First-principles data

compound; symmetry; system; measured; theory; calculated minimum vertical band gap [eV]
α-LiAlO2; R-3m, No. 166; +1.12% shear strain between [0001] and [1-100]; -; HSE06@PBE; 8.365
InAl3P4; P-4m2; on the lattice of InGa3P4; -; PBEsol+D3; 1.448
zinc-blende ZnSe; F-43m, No. 216; -; band gap 2.58 eV (298 K, direct); DFT-PBE; 1.222
Na1 S2 Y1; R-3m, No. 166; at 0.5 GPa; -; hybrid DFT (HSE06); 4.120